## CoPt$_{2}$Pd (R$\bar{3}$m), (11$\bar{2}$0)-oriented surface, 8.1 Å slab
r2SCAN results
vacuum work function: 4.9 eV

## HfFe$_{4}$Ge$_{2}$ (P4$_{2}$/mnm), (100)-oriented surface, 10.4 Å slab
r2SCAN+rVV10 results
vacuum work function: 4.5 eV

## YHf$_{2}$Zr$_{3}$N$_{6}$ (C2/m), (100)-oriented surface, 20.6 Å slab
r2SCAN+D3(BJ) results
vacuum work function: 2.2 eV

## Mg$_{6}$AgAl (I4/mmm), (100)-oriented surface, 8.9 Å slab
HSE06 results
vacuum work function: 3.8 eV

## Hf$_{2}$TiTe$_{6}$, isolated sheet
r2SCAN+SOC results
vacuum work function: 4.9 eV

## IrIn$_{3}$ (Pnma), (010)-oriented surface, 8.3 Å slab
r2SCAN results
vacuum work function: 3.9 eV

## Ta$_{4}$Mo (I4/mmm), (001)-oriented surface, 8.2 Å slab
rMS-RPBEl results
vacuum work function: 3.8 eV

## Mg4Ir2GeSi (P-6m2), (11-20) surface, 6.3 Å film
PBEsol results
vacuum work function: 4.1 eV